{"formula": "Pd₈As₂S", "sg": "C2/m", "xc": "r²SCAN", "number of 3p electrons per sulfur atom in filled states": 4.4, "centre of gravity of the occupied S 3p states with respect to the Fermi energy [eV]": -5.58}
{"formula": "ordered Sr₀.₅Ca₃.₅Co₃FeO₁₂", "sg": "Amm2", "xc": "r²SCAN+U", "magnetic moment [μB/atom]": 0.45}